Computed values

amorphous SiO2 slab bearing 4.1 OH per square nanometer of surface, band of the rock of CH3 bonded to C (mixed with the C-C stretch of CH3 bonded to C; the 2nd highest in wavenumber of 3 such; one mode per cell) at the reacting site after the step O-H* + SiMe3(OEt) → O-SiMe2(OEt)* + CH4, in-plane cell area of 1.5 nm² by rev-vdW-DF2 (remark: not checked against measurements; one small patch, and a learned potential made the glass; the product may have lower forms) -> out-of-plane IR intensity per cell 110 km/mol